Simulation summary

| Formula | Symmetry | Method | Total magnetic moment per atom [μ_B/atom] |
|---|---|---|---|
| Ni2Ga3 | P-3m1 | r2SCAN meta-GGA | 0.0 |